According to a search for hops corrected in HSE06 (with a learned potential, which alone relaxed some or all structures), gamma-Ca2SiO4 (Pnma) has a migration barrier for interstitial Cu along the easiest path, by HSE06 of 0.229 eV.
According to r2SCAN+U, PbFe2(AsO4)2(OH)2 (Cc) has an energy of formation of -1.51 eV/atom.
At the r2SCAN+rVV10 level, the (001) In2BiSe surface (P4/mmm) shows a surface energy of 0.43 J/m2.
At the HSE06 hybrid DFT level, Li5AlCl8 (Cmmm) shows a calculated band gap of 6.80 eV.
At the the study of a defect (r2SCAN+rVV10, against HSE06's band edges, with one trapped carrier's self-interaction removed) level, Sb_Te in AgCd2AlTe4 (I-42m) shows a defect's formation energy in mid-gap, under the growth that favours it of 1.00 eV.
At the r2SCAN meta-GGA level, ScGa(BO3)2 (R-3) shows a shear modulus of 100 GPa and a Young's modulus of 257 GPa.
At the HSE06 hybrid DFT level, TeSeO4 (Ima2) shows a calculated least direct gap of 4.31 eV and a calculated band gap with spin-orbit coupling of 4.04 eV.
At the HSE06 hybrid DFT level, triclinic La2W2O9 shows a calculated least direct gap of 4.51 eV.
According to r2SCAN meta-GGA, L12 Mn3Ge has an energy of formation of -0.13 eV/atom.
According to r2SCAN meta-GGA, the (001) Na4CuTeO6 surface (P2/c) has a surface energy of 0.76 J/m2.
According to r2SCAN+rVV10, KLiBi2S4 (Cmcm) has a bulk modulus of 47 GPa.
At the r2SCAN, quasi-harmonic to first order level, CCTO (CaCu3Ti4O12) shows a mean linear thermal expansion at 300 K by r2SCAN of 10.5 10⁻⁶/K, a mean linear thermal expansion from 300 to 1000 K by r2SCAN of 12.1 10⁻⁶/K, a mean Grüneisen parameter at 300 K by r2SCAN of 2.20 and a thermal pressure coefficient at 300 K by r2SCAN of 6.99 MPa/K.
According to r2SCAN meta-GGA, LaIr2Al9 (I41/amd) has a calculated band gap of 0.00 eV.
At the HSE06 hybrid DFT level, double perovskite Sr2MgUO6 shows a calculated least direct gap of 4.04 eV.
At the the study of adsorption in HSE06 (starting from r2SCAN+rVV10's structures) level, the (001) CuTeSeCl surface (P21/c) shows an adsorption energy of CO by HSE06 of -0.03 eV.
At the r2SCAN meta-GGA level, the (110) γ-TiAl surface shows a surface energy of 1.80 J/m2.